DFT results

rev-vdW-DF2 predicts that a Me-amd adlayer on Ru(101̄1) (1.59 nm² cell, Me-amd: N,N'-dimethylacetamidinate) has a work function (0.6 per nm²) of 4.37 eV, a mean Bader charge per adsorbate (0.6 per nm²) of -0.57 e, a work function (1.3 per nm²) of 3.80 eV, a mean Bader charge per adsorbate (1.3 per nm²) of -0.64 e, a work function (1.9 per nm²) of 3.38 eV and a mean Bader charge per adsorbate (1.9 per nm²) of -0.68 e.
rev-vdW-DF2 gives an adlayer of atomic I on Co(0001) (0.85 nm² cell) a work function (4.7 per nm²) of 4.55 eV, a mean Bader charge per adsorbate (4.7 per nm²) of -0.25 e, a work function (5.9 per nm²) of 4.60 eV, a mean Bader charge per adsorbate (5.9 per nm²) of -0.25 e, a work function (7.1 per nm²) of 4.56 eV and a mean Bader charge per adsorbate (7.1 per nm²) of -0.24 e.
r2SCAN+rVV10 predicts that coherently strained Co on Cu(110) (2-layer film) has a work function of 4.31 eV, a shortest distance from the first layer to substrate Cu of 2.56 Å, a Bader charge per atom of the first layer of 0.01 e, a magnitude of the top layer's Hirshfeld spin moment per atom of 2.04 μB and a top layer's d-band centre relative to the Fermi level of -1.85 eV.
rev-vdW-DF2 gives an adlayer of CH on Al-terminated Al3Ta(110) (1.4 nm² cell) a work function (0.7 per nm²) of 4.07 eV, a mean Bader charge per adsorbate (0.7 per nm²) of -1.83 e, a work function (2.2 per nm²) of 4.12 eV, a mean Bader charge per adsorbate (2.2 per nm²) of -1.83 e, a work function (4.3 per nm²) of 4.02 eV and a work function (6.5 per nm²) of 3.96 eV.